First-principles data

[DD-PBE0 + transition-state theory with r²SCAN prefactors] missing oxygen atom in the amorphous In2O3 network, 180-atom sample no. 1 (remark: a learned potential made the glass; not checked against measurements; corrected for the glass's own relaxation; a lower path may be missing): log₁₀ D_q (cm² s⁻¹), q = +2, at 100 °C = -13.6